First-principles data

CsSr4YAs4 in P21/c, monoclinic by r2SCAN+rVV10 -> net magnetic moment 0.0 μB per atom
AsTeO4Br in P21/m by r2SCAN+rVV10 -> density 4.76 g/cm³, energy above competing phases 26 meV/atom, cohesive energy 3.68 eV/atom